{"compound": "3R-MoS2", "system": "Pb at the Mo position (Pb(Mo))", "method": "DFT-HSE06", "d_min(Pb–S), q = 0 [Å]": 2.59, "Δr(Pb) from the lattice site, q = 0 [Å]": 0.05, "d_min(Pb–S), q = -1 [Å]": 2.59, "Δr(Pb) from the lattice site, q = -1 [Å]": 0.05, "d_min(Pb–S), q = -2 [Å]": 2.59, "Δr(Pb) from the lattice site, q = -2 [Å]": 0.02}
{"compound": "the aqueous cleavage of the Ga-N bond of GaCl2(H2O)-NHGa(OH)2(H2O) (a cluster model of GaN) by acid hydrolysis with H3O⁺", "system": "3 further explicit waters, etchant at 1 mol/L, hydrolysis", "method": "ωB97M-V/C-PCM//B3LYP-D4", "remark": "this method missed its lab check; the metal has fewer neighbors than in many solids, so may react far more easily than its film; the metal may hold too few waters; ωB97M-V's barriers on metals are below measured ones; forms with a further bridge, which can be much lower, were left out", "ΔG‡ at 25 °C (maximum rise in G from the reactants or any prior minimum) [kJ/mol]": 69.5, "base-10 logarithm of the per-bond Eyring rate in s⁻¹ at 25 °C and an etchant concentration of 1 mol L⁻¹": 0.6}
{"compound": "H-adsorbed Co(0001) (θ = 14.3 H/nm², initially adsorbate-free surface)", "system": "reaction 1/2 H2(g) → H(surface), 0.63 nm² cell", "method": "rev-vdW-DF2//r2SCAN+rVV10", "remark": "r2SCAN+rVV10 missed its lab check", "average ΔE of reaction over the coverage range from zero to the present coverage [eV]": -0.49, "interval-averaged reaction energy (coverage from 9.5/nm² to the current coverage) [eV]": -0.36}
{"compound": "hydroxylated rutile SnO2 (110) surface with terminal and bridging OH densities of 4.7 and 4.7 nm⁻² respectively", "system": "reaction OH* + phenol → OPh* + H2O (surface group's replacement), 1.29 nm² cell", "method": "r2SCAN+rVV10", "remark": "sensitive to the slab's thickness", "transition-state interatomic distance of the H–O bond made in the reaction [Å]": 1.08, "transition-state interatomic distance of the Sn–O bond made in the reaction [Å]": 2.58, "R(O-H) in the transition-state geometry, bond broken [Å]": 1.31, "R(Sn-O) in the transition-state geometry, bond broken [Å]": 2.58, "lower limit of the transition-state imaginary frequency [cm^-1]": 168}
{"compound": "ordered Hf0.5Zr0.5O2", "space_group": "Pc, monoclinic", "system": "La–vacancy complex (La(Hf)–V(O)), an ordered alloy, in its lowest form at each charge", "method": "DD-r2SCAN", "remark": "not checked against measurements", "lowest eigenvalue of the elastic dipole tensor in charge state -1, with the Fermi level at the VBM (positive for lattice expansion) [eV]": 10.5, "P2 (principal elastic dipole components ordered P1 ≤ P2 ≤ P3, positive = expansive), q = -1, EF = E_VBM [eV]": 15.9, "highest principal component of the elastic dipole tensor, P_max (charge state -1, Fermi level at the valence band maximum, positive for expansion of the host) [eV]": 18.5}
{"compound": "threefold-coordinated Si atom (O_3≡Si•) near the interface of SiO2 on polar 4H-SiC faces", "system": "4.6 Å into the amorphous SiO2 from interface 1, the Si face, (0001), of 4H-SiC against SiO2, total charge 0, reaction: Si-H + H2S → Si-SH + H2", "method": "DFT-r2SCAN", "remark": "one path at one site in one model; an end point may not be fully relaxed; the path dips below its end; the products have a lower arrangement; only H's modes are counted; not checked against measurements", "ZPE correction to Ea,fwd with ordinary hydrogen (protium) [eV]": -0.102, "zero-point energy correction to the forward activation energy, with deuterium [eV]": -0.072, "ZPE correction to the reverse activation energy (H) [eV]": 0.020, "ZPE(transition state) − ZPE(final state) for deuterium [eV]": 0.014, "reaction-energy shift from zero-point motion for ¹H [eV]": -0.122, "reaction ZPE change, products minus reactants, with D [eV]": -0.086}
{"compound": "3C-SiC (F-43m) with Se on 1.56% of the C sites (7.6×10²⁰ cm⁻³)", "system": "periodic array of neutral dopants, at the undoped r2SCAN lattice, no spin-orbit coupling", "method": "DFT-r2SCAN", "remark": "not checked against measurements", "impurity potential seen by electrons 0.00 eV from EC at a crystal momentum transfer of 1.44 Å⁻¹ (rms matrix element × V_cell) [eV Å³]": 180}
{"compound": "NbAl3", "space_group": "I4/mmm", "system": "Be migration by the vacancy mechanism, on Al's site, paired with a vacancy of Al", "method": "DFT-r2SCAN", "QTAIM charge of Be in the ground-state configuration [e]": 0.28, "Be magnetic moment in the lowest-energy configuration [μB]": 0, "ground-state relaxation volume [Å^3]": -6.9, "closest Be-Nb contact in the lowest-energy structure [Å]": 2.67, "closest Be-Al contact in the lowest-energy structure [Å]": 2.81}
{"compound": "the reaction Ru(tmm)(CO)3(g) + Al(C2H5)3(g) → RuAl(s) + 5/2 CH3CCH(g) + 5/4 C2H4(g) + 3 CO(g) + 3 H2(g)", "system": "tmm: trimethylenemethane", "method": "ωB97M(2) with measured sublimation enthalpies and rev-vdW-DF2's formation energy of the solid", "remark": "the same calculation in ωB97M-V missed its lab check", "enthalpy of reaction at 298 K [eV]": 6.17}
{"compound": "zinc-blende Si0.5Ge0.5", "system": "Ni at the Si position (Ni(Si)), an ordered alloy, charge -1, spin 1/2, about Cs symmetry, nucleus: Ni with 4 Ge at 2.29 to 2.35 Å, part of the defect and with the most spin", "method": "DFT-HSE06", "remark": "transition-metal guests' couplings missed their lab check; not the lowest state that a search found; not HSE06's ground state; the orbital term is left out, and may be large", "axial nickel-61 hyperfine coupling constant b (convention A∥ = a + 2b) [MHz]": 36.5}
{"compound": "Sn(N(CH3)2)4 + CH3 → Sn(CH3NCH2)(N(CH3)2)3 + CH4 (gas-phase abstraction)", "method": "transition-state theory with Eckart tunneling on PBE0-D3(BJ)//ωB97X-D3(BJ)", "log10 k at 100 °C (high-pressure limit, k in cm³ molecule⁻¹ s⁻¹)": -14.4, "log10 k at 200 °C (high-pressure limit, k in cm³ molecule⁻¹ s⁻¹)": -14.1, "log10 k at 300 °C (high-pressure limit, k in cm³ molecule⁻¹ s⁻¹)": -13.8, "log10 k at 400 °C (high-pressure limit, k in cm³ molecule⁻¹ s⁻¹)": -13.5}
{"compound": "Ru(0001) covered by a quarter monolayer of hcp-hollow O in a (2×2) structure", "system": "band of the antisymmetric Ru-C stretch of CH bonded to two C and Ru (mixed with the skeletal bend at CH bonded to two C and Ru; the higher in wavenumber of 2 such; one mode per cell) at the reacting site after the step RuCp2 → C10H9Ru* + H* (RuCp2 dissociates at a C-H bond of a ring), 1.0 nm² cell", "method": "r2SCAN+rVV10", "remark": "not checked against measurements; the product may have lower forms", "IR intensity per cell from the dynamic dipole normal to the surface [km/mol]": 0.0}
{"compound": "freestanding (110)-oriented tetragonal HfO2 (P42/nmc) thin film with a thickness of 8 cation layers", "system": "indexed on a 3.6 × 3.6 × 5.2 Å cell, bare", "method": "r2SCAN+rVV10", "remark": "not checked against measurements; it may have no barrier to the lower form; only metastable", "average bond length of 2-fold coordinated O at the surface with the higher vacuum level [Å]": 2.03, "average Bader charge of O bonded to 2 cations at the surface with the higher vacuum level [e]": -1.27, "average bond length of 3-fold coordinated O at the surface with the higher vacuum level [Å]": 2.09, "average Bader charge of O bonded to 3 cations at the surface with the higher vacuum level [e]": -1.32, "average bond length of 4-fold coordinated O at the surface with the higher vacuum level [Å]": 2.24, "average Bader charge of O bonded to 4 cations at the surface with the higher vacuum level [e]": -1.34}
{"compound": "OH-terminated α-cristobalite SiO2(101) with 4.9 single Si-OH groups per nm²", "system": "band of the O-H stretch of weakly hydrogen-bonded OH bonded to Si (one mode per cell) at the reacting site before the step O-SiH3* + H2O → O-SiH2(OH)* + H2 (earlier: SiH3(NiPr2) binds at O-H and loses NiPr2 as HNiPr2), 1.6 nm² cell", "method": "r2SCAN+rVV10", "remark": "not checked against measurements", "IR intensity per cell from the dynamic dipole normal to the surface [km/mol]": 44}
{"compound": "amorphous InGaZnO4 with a surface OH density of 6.9 nm⁻²", "system": "band of the skeletal bend at SiH2 bonded to N and O (mixed with the skeletal bend at N bonded to two C and Si; N-Si stretch of SiH2 bonded to N and O; one mode per cell) at the reacting site before the step O-H* + O-SiH2(NEt2)* → (O)2SiH2* + HNEt2 (earlier: SiH2(NEt2)2 binds at O-H and loses NEt2 as HNEt2), 1.2 nm² cell", "method": "r2SCAN+rVV10", "remark": "one small patch, and a learned potential made the glass", "contribution of the assigned motion to the band [%]": 22}
{"compound": "bare anatase TiO2(101)", "system": "C atom (bonded to 3 H and Al; one of 2 alike) of intact adsorbed AlMe2(OiPr), coverage 0.86 per nm²", "method": "r2SCAN on r2SCAN+rVV10 geometries", "ground-state QTAIM charge of C [e]": -0.60, "final-state partial charge on C from Bader analysis, including the charge of the core hole [e]": -1.36, "Bader electrons gained by the adsorbate upon core-hole creation (overestimates the charge transfer)": 0.12, "initial-state ΔBE(C 1s) range across like atoms (max − min) [eV]": 0.21}
{"compound": "Zn2SnO4 (P4122) containing 7.7×10²⁰ cm⁻³ substitutional Si on Zn sites (3.12% site fraction)", "system": "periodic array of neutral dopants, site beside 4 O, at the undoped r2SCAN lattice, site symmetry 2, no spin-orbit coupling", "method": "LAK on r2SCAN geometries", "remark": "not checked against measurements; another form is close in energy, and other methods may prefer it", "Fermi level relative to the conduction band minimum of the undoped host at the same electron concentration with a jellium background [eV]": 1.366}
{"compound": "hydroxyl-covered (0001) face of alpha-Al2O3 bearing 15.3 bridged OH groups per square nanometre", "system": "surface O atom (bonded to H, and to Mo of the adsorbate; donating an H bond to O; 0.9 Å above the adsorbate-free surface's top heavy atom) beside reacted MoCl5 (turned into Cl5HMoO (with OH from the slab, with no bond to the surface)), coverage 0.73 per nm²", "method": "PBEsol ΔSCF on r2SCAN+rVV10 geometries", "remark": "its lab check passed, but had no case like this; other products may be lower", "O 1s binding energy (referenced to the vacuum level of the adsorbate-free surface, calibrated to one measured line) [eV]": 535.48, "ΔBE(O 1s) vs. the substrate peak [eV]": 1.14}
{"compound": "freestanding ZrO2 membrane with (100) faces and 6 cation layers, derived from the polar oIII polymorph (Pca2_1)", "system": "polar axis c, with 1 × (3 O replaced by 2 N) on each face per 26 Å² cell", "method": "r2SCAN+rVV10", "remark": "not checked against measurements", "average cation Bader charge in cation layer 1 from the surface (averaged over both surfaces) [e]": 2.47, "average cation Bader charge in cation layer 2 from the surface (averaged over both surfaces) [e]": 2.58, "average cation Bader charge in cation layer 3 from the surface (averaged over both surfaces) [e]": 2.68}
{"compound": "an extra Ga atom in amorphous W39Si23N38", "system": "relaxed from the largest voids, mean over sites", "method": "DFT-r2SCAN", "remark": "this method missed its lab check; a learned potential made the glass; the glass settled further at some sites; single hops understate the barrier to diffusion", "lowest single-hop migration barrier [eV]": 1.32, "saddle-point solution energy of the lowest-barrier hop vs. bulk Ga [eV]": 1.42}
{"compound": "HfSiO4", "space_group": "I41/amd", "system": "Al on Si's site next to interstitial H, charge +1, spin 1/2, about C1 symmetry, nucleus: O with 1 Si at 1.63 Å and 2 Hf at 2.11 to 2.31 Å, 2.83 Å from the atom with the most spin", "method": "DD-PBE0 on HSE06 geometries", "remark": "the sign means little, as η is near 1", "¹⁷O nuclear quadrupole coupling e²Qq/h [MHz]": 2.95}
{"compound": "LiNbO3", "space_group": "R3c, rhombohedral", "system": "LiNbO3-type structure, in biaxial tension in (11-20), equal strains in the plane, free along its normal", "method": "HSE06 on r2SCAN geometries", "remark": "not checked against measurements; in r2SCAN an instability sets in before the peak", "ideal biaxial strength estimated at the r2SCAN peak strain [GPa]": 13.0}
{"compound": "GaN", "system": "In–Sc complex (In(Ga)–Sc(Ga)), charge 0, atom: In with 4 N at 2.10 to 2.11 Å, part of the defect", "method": "PBEsol ΔSCF on r2SCAN geometries", "remark": "such values missed their lab check, which had only other elements", "In 3d core-level binding energy shift relative to substitutional In on the Ga site in charge state 0 [eV]": 0.01}
{"compound": "amorphous Hf2Si2O5N2", "system": "reaction Hf-N + H2 → Hf-H + H-N of one molecule with one Hf-N bond, at one 2.46 Å bond picked as typical, with the attacked Hf bonded to 5 O and 3 N, and the leaving N to 1 Si and 3 Hf at angles of 94°, 94° and 127° to the bond, with the molecule beside it, before it reacts", "method": "r2SCAN+rVV10", "remark": "a learned potential made the glass", "Bader charge on Hf at the site of attack [e]": 2.54, "leaving N Bader charge [e]": -1.91, "QTAIM charge of the molecule's attacking H atom [e]": 0.03, "Bader charge on the transferred H atom [e]": -0.07}
{"compound": "wurtzite Al0.75Sc0.25N with Ca on 4.17% of the cation sites and Hf on 4.17% of the cation sites", "system": "stress-free, one quasi-random Al32Sc12Hf2Ca2N48 cell, lowest unconstrained path found for polarization reversal in 48 formula units", "method": "DFT (LDA)", "remark": "not checked against measurements", "ferroelectric switching barrier [meV per formula unit]": 59.0}
{"compound": "elementary step Si2H6* → SiH3SiH2* + H* on the Si termination of tetragonal WSi2(112) at 6.4 nm⁻² Br precoverage", "system": "1.24 nm² cell", "method": "harmonic transition-state theory on r2SCAN+rVV10//rev-vdW-DF2", "remark": "the same calculation in rev-vdW-DF2 missed its lab check on clean surfaces' barriers; the layer has a lower arrangement that the search missed; the saddle has no imaginary mode on a rigid slab; the surface itself rearranges; the saddle is mainly another motion than the bond's breaking", "log10 γ (reaction probability per gas-phase collision with the surface, no blocking by the layer, 300 °C)": -9.9}
{"compound": "Zn2SnO4 (P4122) with Sb replacing 25% of the Sn atoms, i.e. 3.1×10²¹ Sb atoms per cm³", "system": "periodic array of neutral dopants, at the undoped r2SCAN lattice, no spin-orbit coupling", "method": "DFT-r2SCAN", "remark": "the same calculation in HSE06 missed its lab check", "rigid-band blue shift of the absorption edge of the undoped host at the same electron density [eV]": 1.912, "optical effective mass of the undoped host in the rigid-band approximation at the same electron concentration [m₀]": 0.591, "bare plasma frequency ωp of the pristine host under rigid-band n-type doping to the same carrier density [eV]": 2.68}
{"compound": "reaction 65/3 CuAl2(s) + Cu(hfac)(cod)(g) → 2/3 Al2O3(s) + 13/3 Al4C3(s) + 2 AlF3(s) + 68/3 CuAl(s) + 13/2 H2(g)", "system": "cod: 1,5-cyclooctadiene, hfac: hexafluoroacetylacetonate", "method": "RPBE//rev-vdW-DF2", "remark": "this method missed its lab check, putting depositions too far uphill", "electronic contribution to the reaction energy [eV]": -21.44, "ΔG_rxn (200 °C, each gas at 1 bar) [eV]": -24.32, "ΔG_rxn (300 °C, each gas at 1 bar) [eV]": -24.55, "ΔG_rxn (400 °C, each gas at 1 bar) [eV]": -24.79}
{"compound": "Rh", "space_group": "Fm-3m, cubic", "system": "pair of hydrogen and oxygen interstitials, 108-site supercell, 2.20 Å apart, sharing no host neighbours, H beside 3 Rh, O beside 4 Rh", "method": "DFT-r2SCAN", "remark": "not checked against measurements", "Eb (positive if bound) [eV]": -0.087}
{"compound": "Ge(100)-p(2×2) (clean, buckled dimers)", "system": "N atom (bonded to 3 H, and to Ge of the surface) of intact adsorbed NH3, coverage 0.78 per nm²", "method": "r2SCAN ΔSCF on r2SCAN+rVV10 geometries", "N 1s binding energy (referenced to the vacuum level of the adsorbate-free surface, calibrated to one measured line) [eV]": 406.17}
{"compound": "dissociation of adsorbed MoO2Cl2 into adsorbed MoO2Cl and Cl on the Mo-covered, Si-terminated Mo3Si(110) surface (17.7 Mo nm⁻²)", "system": "1.35 nm² cell", "method": "harmonic transition-state theory on optB88-vdW//rev-vdW-DF2", "remark": "the same calculation in rev-vdW-DF2 missed its lab check on clean surfaces' barriers; may be too fast, as any rise to the separated fragments isn't counted", "log10 of the reactive sticking probability at 300 °C": 0.0}
{"compound": "(010)-oriented monoclinic ZrO2 between two (001)-oriented TiN electrodes with O added at an areal density of 5.5 nm⁻²", "system": "O atom (bonded to 1 C at 1.30 Å, 1 Ti at 2.08 Å and 1 Zr at 2.18 Å; bonded to the added C; 1.7 Å into the monoclinic ZrO2(010) from the electrode's outer plane) at interstitial C (1.3 Å outside the electrode's outer plane) in a stack", "method": "PBEsol ΔSCF on r2SCAN geometries", "remark": "atoms' shifts narrowly missed their lab check; one small model of the interface; the shift's zero is unsure by a few tenths of an eV", "oxygen 1s core-electron binding energy relative to its average between 3 and 5.5 Å from the metal in defect-free monoclinic ZrO2(010) [eV]": 1.94, "initial-state contribution to the O 1s core-level shift relative to the average line 3 to 5.5 Å from the metal in defect-free monoclinic ZrO2(010) [eV]": 1.63, "final-state relaxation contribution to the O 1s binding energy shift relative to the average for atoms 3 to 5.5 Å from the metal in pristine monoclinic ZrO2(010) [eV]": 0.31}